First-principles data

C17H10FN3O2 (P-1) by HSE06 -> calculated least direct gap 3.10 eV, calculated band gap with spin-orbit coupling 3.10 eV
PaZrBr$_5$ (P2$_1$/m, No. 11) by HSE06 -> calculated least direct gap 0.22 eV
CsMnRuCl$_6$ (P312, No. 149) by HSE06 -> calculated least direct gap 2.04 eV
CsNaHfF$_6$ (P$\bar{3}$1c, No. 163) by HSE06 -> calculated least direct gap 8.96 eV, calculated band gap with spin-orbit coupling 8.93 eV, calculated least direct gap with spin-orbit coupling 8.93 eV